DFT results

(11-20) delafossite ScAgO2 surface (space group #166), 4.8-Å-thick slab | DFT-r2SCAN | CBM depth below vacuum 2.3 eV
Cs4CrTe4 (space group I-42m), (110) surface, 15.9 Å film | DFT-r2SCAN | CBM depth below vacuum 3.1 eV
Ca2PbI6 (space group #162), 2D form, 2 layers thick | r2SCAN+D3(BJ) | CBM depth below vacuum 2.8 eV
(110) Rb2KRhF6 surface (space group #225), 12.6-Å-thick slab | DFT-PBEsol | CBM depth below vacuum 2.5 eV
(100) ordered LaP0.8As0.2 surface (space group #71), 8.5-Å-thick slab | DFT-PBEsol | CBM depth below vacuum 3.2 eV
ordered GeSe0.5Te0.5, 2D form | DFT-HSE06 (remark: doubtful) | CBM depth below vacuum 3.4 eV
Ca2NbN3 (space group C2/c), (001) surface, 7.9 Å film | DFT (LDA) | CBM depth below vacuum 1.6 eV
ScBiO3 (space group Pnma), (100) surface, 8.8 Å film | DFT-HSE06 | CBM depth below vacuum 2.9 eV
ZnO (space group Pnma), (100) surface, 14.2 Å film | r2SCAN+D3(BJ)-ATM | CBM depth below vacuum 4.7 eV [experimental value: ZnO (P63mc): electron affinity = 4.2 eV (approximate)]
La2WO6 (space group Pmn21), (010) surface, 8.8 Å film | TASK | CBM depth below vacuum 2.4 eV
ordered PtS1.5Se0.5, neutral sulfur antisite on the selenium site (S_Se) in a sheet, 36-atom supercell | HSEsol (remark: doubtful) | CBM depth below vacuum 4.3 eV
ditin trioxide, antimony-for-tin substitution (Sb_Sn) (6-fold site) in a sheet, 1 out of 12 | DFT-PBEsol | CBM depth below vacuum 4.1 eV
(10-11) cesium nonachlorodibismuthate surface (space group #150), 10.8-Å-thick slab | DFT-HSE06 | CBM depth below vacuum 2.9 eV
(100) plutonium(III) oxyfluoride surface (space group #129), 3.9-Å-thick slab | DFT-PBEsol | CBM depth below vacuum 2.7 eV
(11-20) Ga4AlAs4Sb surface (space group #160), 4.1-Å-thick slab | DFT-PBEsol | CBM depth below vacuum 3.8 eV
Hf3TiS4Se4, niobium-for-hafnium substitution (Nb_Hf) (site 2 of 3) in a sheet, 1 out of 9 | DFT-HSE06 | CBM depth below vacuum 5.3 eV